D0a NbPt3(100) (9.1-Å-thick slab) was studied in LDA, where its workfunction equals 5.38 eV.